Calculated properties

monoclinic HfO2 (P21/c, #14), La_Hf-Y_Hf, charge -1, spin 1/2, about C1 symmetry, nucleus: O with 3 Hf at 2.13 to 2.21 Å and 1 La at 2.43 Å, 4.44 Å from the atom with the most spin by r2SCAN on HSE06 geometries (remark: this charge is never the stable one) -> CQ(¹⁷O) 0.84 MHz, net spin within the atom's Voronoi cell 0.018 electrons
pristine anatase TiO2(101), O atom (bonded to Ru; one of 2 alike) of intact adsorbed RuO4, coverage 0.86 per nm² by PBEsol ΔSCF on r2SCAN+rVV10 geometries (remark: its lab check passed, but had no case like this; less sure, as electrons probably drifted into a level that the hole pulls down) -> BE(O 1s) relative to E_vac of the surface prior to adsorption (single-line experimental calibration) 537.88 eV, O 1s core-level shift with respect to the substrate line 2.21 eV
amorphous In-Ga-O with In:Ga = 1:1, O atom (bonded to 1 In and 2 Ga at 1.89 to 2.10 Å), defect-free, quenched sample 6 by LAK on r2SCAN geometries (remark: such values missed their lab check; a learned potential made the glass) -> C_Q(¹⁷O) 5.58 MHz
interstitial O near the a-HfO2/a-Al2O3 interface, 5.1 Å into the amorphous Al2O3 from interface 2, bonded to 2 O at charge +2, bonded to 3 Al at charge -2 by HSE06 (remark: one site in one model; includes a wider rearrangement of the stack; the defect moves or rebonds away from this site; not converged with the cell's size; this method missed its lab check) -> ε(0/-2) − E_VBM, a-HfO2 1.29 eV, trap depth below the conduction band of amorphous HfO2, 0/-2 transition 4.27 eV, ε(0/-2) − E_VBM, a-Al2O3 1.15 eV, trap depth below the conduction band of amorphous Al2O3, 0/-2 transition 4.29 eV
GaSb (F-43m, #216), Sb knock-on, bonded to 4 Ga, 144-atom cell at 0 K, kicked along [0.17 -1 0.01], 48° from pointing at a bonded neighbour, on a line that passes 1.8 Å from the Ga atom 4.8 Å ahead, one trajectory after a recoil of 15.7 eV by r2SCAN molecular dynamics -> E_pot(t = 78.28 fs) − E_pot(perfect crystal) 8.45 eV, E_pot(t = 120.02 fs) − E_pot(perfect crystal) 10.87 eV, E_pot(t = 172.52 fs) − E_pot(perfect crystal) 11.35 eV, E_pot(t = 255.02 fs) − E_pot(perfect crystal) 12.76 eV, E_pot(t = 382.52 fs) − E_pot(perfect crystal) 11.33 eV, E_pot(t = 577.52 fs) − E_pot(perfect crystal) 9.83 eV
TiSi (Pnma, #62), S_i diffusion, in the fastest direction, along [010], under 1 bar of S2, as if the solution stayed dilute and no compound formed by r2SCAN+rVV10 + harmonic transition-state theory on rescaled r2SCAN geometries and vibrations (remark: not checked against measurements) -> base-10 logarithm of the permeability in atoms per meter per second at 100 °C -34.1, base-10 logarithm of the permeability in atoms per meter per second at 400 °C -11.2, base-10 logarithm of the permeability in atoms per meter per second at 800 °C -0.6
α-cristobalite SiO2(101) at a single-silanol coverage of 4.9 groups/nm², etch step (*O)SiF3 + HCOOH(g) → *OH + SiF3(OCHO)(g) (HCOOH breaking the last Si-O back bond; once the site has reacted with 2 HF), 1.63 nm² cell by r2SCAN+rVV10 (remark: the saddle covers only a later part of the step; the saddle may be that of another motion) -> transition-state shift in the cell's outward dipole moment, referenced to the surface before the step -0.12 e Å
water attack on cluster-modeled SnO2 (Sn(OH)3-OSn(OH)3) with Sn-O bond rupture in aqueous solution, 6 further explicit waters, in pure water, hydrolysis by ωB97M-V/SMD//B3LYP-D4 (remark: this method missed its lab check; a structure keeps a stray imaginary mode; the metal has fewer neighbors than in many solids, so may react far more easily than its film; the metal may hold too few waters; ωB97M-V's barriers on metals are below measured ones; forms with a further bridge, which can be much lower, were left out) -> gas-phase electronic contribution to ΔG‡ at 25 °C 51.1 kJ mol⁻¹, continuum solvation component of the Gibbs free energy barrier at 25 °C -0.6 kJ mol⁻¹, ΔZPE term of the free-energy barrier ΔG‡ at 25 °C 2.8 kJ mol⁻¹, thermal enthalpy contribution to the Gibbs free energy of activation at 25 °C -2.6 kJ mol⁻¹, −TΔS contribution to ΔG‡ at 25 °C 6.1 kJ mol⁻¹
perovskite modification of NaTaO3, (001) film at +2% biaxial strain, space group Cm, pseudocubic axes a ≤ b by PBEsol (remark: not checked against measurements; the cell is polar, so this may be a frozen ferroelectric's response; the soft mode is very sensitive to the pseudopotentials) -> polarization estimated from nominal ionic charges 14.2 μC cm⁻²
ScAl (Pm-3m), Ca migration by the vacancy mechanism, on Sc's site, paired with a vacancy of Sc by r2SCAN (remark: this method missed its lab check; the whole cell distorts, so it may depend on the cell's size; an upper bound) -> activation energy of diffusion at a fixed vacancy concentration 1.65 eV
CHCOH* → CCOH* + H* on η2-CuAl(001) (Al/Cu-terminated, axis convention b < c < a) by rev-vdW-DF2 (remark: this method missed its lab check) -> activation energy (Ea) relative to the adsorbed reactant state 1.54 eV, ETS − E(gas-phase reactant) -1.07 eV
the reaction SiI2OC(CH3)(CHC(CH3)(O))* → SiIOC(CH3)(CHC(CH3)(O))* + I* on Ni/Si-terminated NiSi(010) (axes b < a < c) by rev-vdW-DF2 (remark: the barrier may be too low, as DFT didn't follow the whole path) -> Si–I distance in the transition state, breaking bond 3.23 Å, imaginary frequency of the transition state (magnitude, rigid slab) 25 cm⁻¹, net Bader charge of the adsorbate at the transition state -1.31 e, change in forward activation energy on including zero-point energy 0.00 eV
aqueous Si–C bond cleavage by H2O, assisted by NH3, in the low-k organosilicate model cluster Si(OSiH3)(OH)2-CH3, 3 further explicit waters, etchant at 1 mol/L, associative path by ωB97M-V/C-PCM//B3LYP-D4 (remark: this method missed its lab check) -> effective activation Gibbs energy at 25 °C (maximum rise above the lowest preceding minimum, reactants included) 156.5 kJ mol⁻¹, log10 of the Eyring rate constant per bond (s⁻¹) at 25 °C and 1 M etchant -14.6
reaction Mo(CH2CHCH2)Cp(CO)2* → MoCp(CO)2* + CH2CHCH2* on Mo(321) precovered with 1.8 CH2CHCH2 per nm², 1.67 nm² cell by rev-vdW-DF2 (remark: this method missed its lab check on clean surfaces' barriers; the barrier may be far too high, as the path may not begin at the reactant's lowest pose; the layer rearranges into a higher form than its reference, and a lower one may exist; the search may have missed a lower arrangement of the layer; the clean surface was searched harder than the layer; the saddle is mainly another motion than the bond's breaking; the clean surface's value is doubtful; it binds differently on the clean surface) -> TS energy shift, covered minus clean surface, gas-referenced 0.89 eV
non-crystalline In–Ga–Zn oxide with [In]:[Ga]:[Zn] = 2:3:1, In atom (bonded to 5 O; 3.59 Å from the defect) at an O vacancy (charge 0; the missing O was bonded to 2 In and 2 Ga; nearest metals In at 1.9 Å, Ga at 1.9 Å, Ga at 2.4 Å, In at 2.4 Å and In at 3.6 Å) by r2SCAN (remark: not checked against measurements; a learned potential made the glass; with the core hole its sign may differ) -> In 1s binding energy shift without final-state effects, relative to the In average in the defect-free film -0.42 eV, initial-state indium 1s core-electron binding energy minus that of the same atom without the defect -0.09 eV
β-Si3N4, Bi_Si, charge -2, spin 1/2, about Cs symmetry, nucleus: Si with 4 N at 1.67 to 1.78 Å, 3.46 Å from the atom with the most spin, mean of 2 alike by PBEsol on HSE06 geometries -> net spin within the atom's Voronoi cell 0.008 electrons
an N vacancy near the interface of SiO2 on GaN(1-100), 1.7 Å into the GaN from interface 1, at a site bonded to 4 Ga by HISS (remark: one site in one model; the defect moves or rebonds away from this site; includes a wider rearrangement of the stack; the same calculation in HSE06 missed its lab check) -> Fermi level position above the GaN VBM where the stable charge state changes between +1 and -1 3.99 eV
ordered Hf0.5Zr0.5O2 (Pc, #7), N_O-N_O, polar orthorhombic phase, Hf and Zr in alternate (001) planes, charge +3, spin 1/2, on the O site with 2 Hf and 1 Zr at a mean 2.11 Å and the O site with 2 Hf and 2 Zr at a mean 2.19 Å, about C1 symmetry, nucleus: O with 2 Hf at 2.04 to 2.15 Å and 1 Zr at 2.18 Å, 2.61 Å from the atom with the most spin by r2SCAN on HSE06 geometries -> CQ(¹⁷O) 0.81 MHz, net spin within the atom's Voronoi cell 0.026 electrons
rhombohedral Bi2Te3 (R-3m, #166), Sn_Te, on the 6c site with 3 Bi + 2 Te neighbours at a mean 3.36 Å by r2SCAN+rVV10 with HSE06 band edges (remark: a further charge may be stable; this method missed its lab check) -> maximum stable charge state, q_max 0.00 e
Si DB backed by three O atoms near the Si0.75Ge0.25(110)/SiO2 interface, Si0.75Ge0.25 strained to Si, 4.3 Å into the amorphous SiO2 from interface 2, total charge 0, reaction: Si-H + H2O → Si-OH + H2 by r2SCAN+rVV10 (remark: one path at one site in one model; may include a change elsewhere in the stack; not checked against measurements) -> E_rel of the initial state (ref. charge-neutral passivated site alone and free H2O) 0.12 eV, transition-state energy ETS referenced to the isolated neutral passivated dangling bond and H2O(g) 0.99 eV, final-state energy EFS measured from the neutral passivated site and gas-phase H2O at infinite separation -1.11 eV
amorphous Ga-Zn-O with Ga:Zn = 1:5, O atom (bonded to 3 Zn at 1.89 to 1.92 Å), defect-free, quenched sample 6 by LAK on r2SCAN geometries (remark: such values missed their lab check; a learned potential made the glass) -> C_Q(¹⁷O) 4.91 MHz
gaseous AlCl2(NH3), name: amminedichloroaluminium by binary-encounter-Bethe (BEB) theory on G0W0 levels//ωB97X-D3(BJ) (remark: not checked against measurements) -> total electron-impact ionization cross section Q_ion(50 eV) 13.4 Å², total electron-impact ionization cross section Q_ion(70 eV) 13.6 Å², total electron-impact ionization cross section Q_ion(100 eV) 12.8 Å², total electron-impact ionization cross section Q_ion(200 eV) 9.72 Å², total electron-impact ionization cross section Q_ion(500 eV) 5.50 Å², total electron-impact ionization cross section Q_ion(1000 eV) 3.28 Å²
Al(C2H5)Cl adsorbed on Al-terminated NiAl(100) by RPBE//rev-vdW-DF2 (remark: the same calculation in rev-vdW-DF2 missed its lab check) -> formation energy referenced to solid Al and gas-phase CH4, HCl and H2 -0.54 eV
gaseous PF2Cl, name: chlorodifluorophosphine by G0W0@ωB97X-D3(BJ)//ωB97X-D3(BJ) (remark: not checked against measurements) -> negative of the energy of occupied level 8 relative to vacuum, counted from the highest, degenerate levels grouped 21.8 eV, negative of the energy of occupied level 9 relative to vacuum, counted from the highest, degenerate levels grouped 26.3 eV, negative of the energy of occupied level 10 relative to vacuum, counted from the highest, degenerate levels grouped 38.2 eV, negative of the energy of occupied level 11 relative to vacuum, counted from the highest, degenerate levels grouped 39.2 eV